First-principles data

Formula  Symmetry  Functional  Remark  Pugh ratio (K/G)  Longitudinal wave velocity [km/s]  S-wave velocity V<sub>S</sub> [km/s]  Mean sound speed [km/s]  Characteristic Debye temperature Θ [K]  Minimum phonon thermal conductivity [W/m-K]
O6 Ru1 Sb1 Sr2  P21/c  r2SCAN  -  2.81  6.17  3.03  3.40  434  1.2
Ti<sub>3</sub>RuPd<sub>2</sub>  No. 123  r2SCAN  metallic, and in good metals electrons carry most of the heat  2.87  5.58  2.72  3.06  367  0.99